Computed values

compound & system & functional & remark & relative energy with respect to the ferroelectric Pca2_1 film [meV per formula unit] \\
\hline
monoclinic (P21/c) Hf0.5Zr0.5O2 with Ti on 6.25% of the cation sites & clamped to the polar phase's (001) plane at +1% biaxial strain, in its own lowest orientation, one quasi-random Hf15Zr15Ti2O64 cell & DFT (LDA) & not checked against measurements & -47.3 \\